Calculated properties

At the PET-OMat-S (machine-learned potential) level, SnTaV2 (space group Cmcm) ((001) plane strained biaxially by -2.25%) shows a ΔE vs. the undeformed cell of 15.44 meV/atom and an average in-plane stress (σxx + σyy)/2 (tensile > 0) of -7.012 GPa.